Computed values

Compound  System  Functional  Result
first intermediate in the aqueous cleavage of the Si-O bond of Si(CH3)2(OH)-OSiH3 (a cluster model of a low-k organosilicate) by HF with HCl  3 further explicit waters, etchant at 1 mol/L, its parts already together, associative path; at this point: adduct  B3LYP-D4/C-PCM  silicon–oxygen separation along the bond to the leaving group 1.711 Å; silicon–fluorine distance in the new bond 1.710 Å; angle θ between the newly formed bond and the bond to the leaving group (LG) 92 degrees
second transition state in the aqueous cleavage of the Si-O bond of SiF3-OTi(OH)3 (a cluster model of a silicate of Ti) by acid hydrolysis with H3O⁺  3 further explicit waters, etchant at 1 mol/L, associative path; at this point: H transfer  B3LYP-D4/C-PCM  silicon–oxygen separation along the bond to the leaving group 1.653 Å; magnitude of the imaginary wavenumber 724 cm^-1
first TS in the Si-O bond-breaking reaction of HF2⁻(aq) with the SiO2 model cluster Si(OH)3-OSiH3  6 further explicit waters, etchant at 1 mol/L, associative path; at this point: Si-F forms  B3LYP-D4/C-PCM  silicon–oxygen separation along the bond to the leaving group 1.671 Å; magnitude of the imaginary wavenumber 158 cm^-1; bond-forming Si–F distance 2.205 Å; attack angle relative to the bond to the leaving group 175 degrees
second transition state in the aqueous cleavage of the Si-O bond of SiF-O at a corner of the cube Si8O12, whose other corners bear H (a cluster model of SiO2) by F⁻  3 further explicit waters, etchant at 1 mol/L, associative path; at this point: Si-O breaks  B3LYP-D4/C-PCM  silicon–oxygen separation along the bond to the leaving group 2.627 Å; magnitude of the imaginary wavenumber 52 cm^-1
first transition state in the aqueous cleavage of the Si-O bond of Si(OH)3-OH by OH⁻ with N(CH3)4⁺  3 further explicit waters, etchant at 1 mol/L, its parts already together, associative path; at this point: Si-O forms  B3LYP-D4/C-PCM  silicon–oxygen separation along the bond to the leaving group 1.681 Å; magnitude of the imaginary wavenumber 183 cm^-1; bond-forming Si–O distance 2.372 Å; attack angle relative to the bond to the leaving group 179 degrees
transition state of the first step in aqueous-phase Si-O cleavage of the SiO2 model compound Si(OH)F2-OSiH3 by H2O  2 further explicit waters, in pure water, associative path; at this point: Si-O forms and H transfer  B3LYP-D4/C-PCM  silicon–oxygen separation along the bond to the leaving group 1.625 Å; magnitude of the imaginary wavenumber 142 cm^-1; bond-forming Si–O distance 2.176 Å; attack angle relative to the bond to the leaving group 87 degrees
second intermediate in the aqueous cleavage of the Si-O bond of SiF3-OSn(OH)3 (a cluster model of a silicate of Sn) by F⁻  3 further explicit waters, etchant at 1 mol/L, associative path; at this point: adduct  B3LYP-D4/C-PCM  silicon–oxygen separation along the bond to the leaving group 1.678 Å
first TS of Si-O cleavage (SiGe cluster model SiH2(GeH3)-OH, etchant HF with H3O⁺, aqueous)  3 further explicit waters, etchant at 1 mol/L, its parts already together, associative path; at this point: Si-F forms and 3 H transfers  B3LYP-D4/C-PCM  silicon–oxygen separation along the bond to the leaving group 1.774 Å; magnitude of the imaginary wavenumber 245 cm^-1; bond-forming Si–F distance 2.207 Å; attack angle relative to the bond to the leaving group 175 degrees